First-principles data

According to transition-state theory on optB88-vdW//r²SCAN+rVV10, the reaction HfCl4 → HfCl3* + Cl* at a full inhibitor layer of butyl(dimethylamino)dimethylsilane (bound by SiMe2(nBu)(NMe2) + H* → SiC6H15* + C2H7N; 2.5 per nm²) on amorphous HfO2 with 6.7 OH per nm² (1.19 nm² cell, gas at 10 Pa) (remark: not checked against measurements; from a constrained structure, not a true saddle; in the adsorbed product the ligand only bridges to the surface; one patch of a glass that a learned potential made; other bonds change too; the top may be a constrained point on the way into the layer; the top of the way in, as none of the reaction's own was located; with estimated vibrations) has a log10 of the net turnover frequency in s⁻¹ at 150 °C, neglecting competing reactions of -12.7, a log10 of the net turnover frequency in s⁻¹ at 250 °C, neglecting competing reactions of -10.6 and a log10 of the net turnover frequency in s⁻¹ at 350 °C, neglecting competing reactions of -9.2.